First-principles data

We ran r2SCAN+U on cubic O12SrW4 [Im-3m] and found that its absorption of a small sphere in water (400 to 700 nm) is 2.7 μm²/μm³ and its absorption of a small sphere in water (700 to 1350 nm) is 48 μm²/μm³.

When orthorhombic AlCu2Zr2 [Cmmm] is calculated with r2SCAN meta-GGA, the absorption of a small sphere in water (400 to 700 nm) is 18 μm²/μm³ and the absorption of a small sphere in water (700 to 1350 nm) is 5.3 μm²/μm³.

When hexagonal Ga3Mg3PdSi2 [P-62m] is calculated with r2SCAN meta-GGA, the absorption of a small sphere in water (400 to 700 nm) is 9.3 μm²/μm³ and the absorption of a small sphere in water (700 to 1350 nm) is 3.0 μm²/μm³.

When hexagonal NbS [P-6m2] is calculated with r2SCAN meta-GGA, the absorption of a small sphere in water (400 to 700 nm) is 12 μm²/μm³ and the absorption of a small sphere in water (700 to 1350 nm) is 9.3 μm²/μm³.

We ran r2SCAN meta-GGA on cubic HfMnRuTi [F-43m] and found that its absorption of a small sphere in water (400 to 700 nm) is 11 μm²/μm³ and its absorption of a small sphere in water (700 to 1350 nm) is 4.8 μm²/μm³.

We ran r2SCAN meta-GGA on orthorhombic Cu2In9La3 [Immm] and found that its absorption of a small sphere in water (400 to 700 nm) is 14 μm²/μm³ and its absorption of a small sphere in water (700 to 1350 nm) is 4.1 μm²/μm³.

We ran r2SCAN meta-GGA on tetragonal Au4CuSn3Sr2 [P-4m2] and found that its absorption of a small sphere in water (400 to 700 nm) is 22 μm²/μm³ and its absorption of a small sphere in water (700 to 1350 nm) is 6.8 μm²/μm³.

We ran r2SCAN meta-GGA on hexagonal CdCuPr [P-62m] and found that its absorption of a small sphere in water (400 to 700 nm) is 20 μm²/μm³ and its absorption of a small sphere in water (700 to 1350 nm) is 6.7 μm²/μm³.

When HfPd9Al2 [P4/mmm] is calculated with r2SCAN meta-GGA, the absorption of a small sphere in water (400 to 700 nm) is 12 μm²/μm³ and the absorption of a small sphere in water (700 to 1350 nm) is 4.6 μm²/μm³.

We ran r2SCAN meta-GGA on hexagonal Ga3Ge2Mg3Zn [P-62m] and found that its absorption of a small sphere in water (400 to 700 nm) is 6.9 μm²/μm³ and its absorption of a small sphere in water (700 to 1350 nm) is 3.7 μm²/μm³.

We ran r2SCAN meta-GGA on Zr2Cu2Zn15 [R-3m] and found that its absorption of a small sphere in water (400 to 700 nm) is 12 μm²/μm³ and its absorption of a small sphere in water (700 to 1350 nm) is 5.4 μm²/μm³.

When Sc3SnSe2 [Immm] is calculated with r2SCAN meta-GGA, the absorption of a small sphere in water (400 to 700 nm) is 17 μm²/μm³ and the absorption of a small sphere in water (700 to 1350 nm) is 8.1 μm²/μm³.